Computed values

Q: What does r2SCAN+rVV10 give for Sc2Ag3Sb3 (R-3m)?
A: The calculated density is 7.23 g cm⁻³, the signed distance to the hull of all other phases (positive above) is 109 meV atom⁻¹, the energy of cohesion is 3.75 eV/atom and the Fermi-level density of states is 0.13 per eV per atom.

Task: estimate the r2SCAN+U result for Al2Ni2O5 (P21/m, No. 11).
Answer: calculated density 4.99 g cm⁻³ and signed distance to the hull of all other phases (positive above) 33 meV atom⁻¹

Q: What does r2SCAN+rVV10 give for Hf3LaAs4 (Pmmn, No. 59)?
A: The calculated density is 9.33 g cm⁻³, the signed distance to the hull of all other phases (positive above) is 75 meV atom⁻¹, the energy of cohesion is 5.83 eV/atom and the Fermi-level density of states is 0.37 per eV per atom.

Q: What does r2SCAN+U give for CuYb2Ge4O12 (P-1, No. 2)?
A: The calculated density is 6.02 g cm⁻³ and the signed distance to the hull of all other phases (positive above) is 41 meV atom⁻¹.

Task: estimate the DFT (r2SCAN) result for Mg5P3I (Pmma, No. 51).
Answer: calculated density 2.47 g cm⁻³, signed distance to the hull of all other phases (positive above) 112 meV atom⁻¹ and energy of cohesion 3.00 eV/atom

Q: What does r2SCAN+rVV10 give for Nb2Ag2S5 (Pmc21, No. 26)?
A: The calculated density is 5.59 g cm⁻³, the signed distance to the hull of all other phases (positive above) is 17 meV atom⁻¹ and the energy of cohesion is 4.77 eV/atom.

Q: What does r2SCAN+rVV10 give for MgCaTe2 (P3m1, No. 156)?
A: The calculated density is 3.98 g cm⁻³, the signed distance to the hull of all other phases (positive above) is 115 meV atom⁻¹ and the energy of cohesion is 3.62 eV/atom.

Task: estimate the r2SCAN+rVV10 result for Au2RuSe3 (Pm).
Answer: calculated density 9.68 g cm⁻³, signed distance to the hull of all other phases (positive above) 69 meV atom⁻¹, energy of cohesion 3.97 eV/atom and Fermi-level density of states 0.13 per eV per atom

Task: estimate the DFT (r2SCAN) result for palmierite-type Ba3Nb2O8 (R-3m).
Answer: calculated density 5.32 g cm⁻³, signed distance to the hull of all other phases (positive above) 24 meV atom⁻¹ and energy of cohesion 6.35 eV/atom

Q: What does DFT (r2SCAN) give for CuRh4 (R-3m, No. 166)?
A: The calculated density is 11.80 g cm⁻³, the signed distance to the hull of all other phases (positive above) is 26 meV atom⁻¹, the energy of cohesion is 5.11 eV/atom and the Fermi-level density of states is 1.04 per eV per atom.

Task: estimate the r2SCAN+rVV10 result for BiGaO5C (P-1, No. 2).
Answer: calculated density 6.56 g cm⁻³, signed distance to the hull of all other phases (positive above) 21 meV atom⁻¹ and energy of cohesion 5.11 eV/atom

Task: estimate the r2SCAN+rVV10 result for Au2Co2Se5 (Pm, No. 6).
Answer: calculated density 8.72 g cm⁻³, signed distance to the hull of all other phases (positive above) 38 meV atom⁻¹, energy of cohesion 3.68 eV/atom and Fermi-level density of states 0.22 per eV per atom

Task: estimate the DFT (r2SCAN) result for Cu2RuCa3 (Pmmm, No. 47).
Answer: calculated density 3.97 g cm⁻³, signed distance to the hull of all other phases (positive above) 80 meV atom⁻¹, energy of cohesion 3.39 eV/atom and Fermi-level density of states 0.64 per eV per atom

Q: What does r2SCAN+rVV10 give for NbBiSb2Te6 (P31m, No. 157)?
A: The calculated density is 6.96 g cm⁻³, the signed distance to the hull of all other phases (positive above) is 135 meV atom⁻¹, the energy of cohesion is 3.15 eV/atom and the Fermi-level density of states is 0.36 per eV per atom.

Task: estimate the DFT (r2SCAN) result for ZrAgNSe (Pmn21, No. 31).
Answer: calculated density 6.44 g cm⁻³, signed distance to the hull of all other phases (positive above) 51 meV atom⁻¹ and energy of cohesion 5.15 eV/atom

Q: What does r2SCAN+U give for Ni2Sr4O7 (P21/c, No. 14)?
A: The calculated density is 5.38 g cm⁻³ and the signed distance to the hull of all other phases (positive above) is 14 meV atom⁻¹.